AlZnAuTi [F-43m] was studied in HSE03+SOC (remark: without LO-TO splitting), where its top optical phonon equals 231 cm⁻¹.

Within DFT (PBEsol), CdCaPH [R-3m] (remark: without LO-TO splitting) is found to have a top optical phonon of 1182 cm⁻¹.

Within rVV10, AuF2 (gold(II) fluoride) [Cmce] (ε_[001] = -1%, uniaxial) (remark: without LO-TO splitting) is found to have a top optical phonon of 454 cm⁻¹.

InNiRhHg [F-43m] was studied in r2SCAN meta-GGA (remark: without LO-TO splitting), where its top optical phonon equals 177 cm⁻¹.